First-principles data

| Crystal | Symmetry | System | Theory | Ge Bader charge (mean of 3 atoms, 2.4 Å from defect centre) [e] | Ge Bader charge (mean of 3 atoms, 3.0 Å from defect centre) [e] | q$_{Bader}$(Ge) for one atom 3.4 Å from the defect center [e] | Ge Bader charge (mean of 3 atoms, 3.6 Å from defect centre) [e] | Ge Bader charge (mean of 4 atoms, 4.2 Å from defect centre) [e] | Ge Bader charge (mean of 3 atoms, 5.0 Å from defect centre) [e] |
|---|---|---|---|---|---|---|---|---|---|
| diamond-cubic Ge | Fd-3m | Si on Ge's site next to interstitial H, at the measured lattice, charge -1 | r2SCAN | -0.11 | 0.03 | -0.04 | 0.01 | -0.01 | -0.02 |